{"formula": "Mo1 N5 Ti4", "sg": "No. 12", "xc": "SCAN", "near-Fermi-level density of states (DOS, window half-width ≈ 0.2 eV) [states/eV per atom]": 0.351}